DFT results

HfZrTi2O8 (Cm), -2% uniaxial deformation along [010] by DFT-PBEsol -> calculated smallest direct gap 3.445 eV
Al2PAs (R3m) by PBE+D3 -> calculated smallest direct gap 2.225 eV
Zr3S2Se4, 2D slab by DFT (LDA) -> calculated smallest direct gap 0.594 eV
NbS2Cl2 (C2/m), -3.6% uniaxial strain along [001] by HSE06@PBE -> calculated smallest direct gap 2.240 eV
Ge2STe (Cm), -1.5% equibiaxial strain in (100) by PBE0@PBE -> calculated smallest direct gap 1.188 eV
Sr2LaTaN4 (C2/m) by LAK -> calculated smallest direct gap 1.093 eV
CdMgTe2 (P3m1) by DFT-r2SCAN -> calculated smallest direct gap 1.908 eV
scheelite-type YVO4 by GW (G0W0 from PBE) -> calculated smallest direct gap 4.705 eV [experiment: YVO4 (I41/amd): band gap 3.5 eV]
GaAs, -0.75% equibiaxial strain in (110) by PBE0 -> calculated smallest direct gap 1.525 eV [experiment: unstrained GaAs (sphalerite, F-43m): band gap 1.42 eV (298 K)]
LaLuS3 (P3m1) by GW (G0W0 from PBE) (remark: doubtful) -> calculated smallest direct gap 3.150 eV
monoclinic AlNbO4 (C2/m), +1% uniaxial strain along [100] by HSE06@PBE -> calculated smallest direct gap 5.862 eV
Y2InGaS6 (P-6m2), under an applied pressure of 4.5 GPa by HSE06@PBE -> calculated smallest direct gap 1.461 eV